Computed values

Crystal & Space group & Case & Functional & Result \\
\hline
Cs2RbScF6 & Fm-3m & - & r²SCAN & formation energy -3.57 eV per atom \\
Hf4GaO8 & F-43m & -1% biaxial strain in the (001) plane & HSE06 & volume 15.0 Å³ per atom \\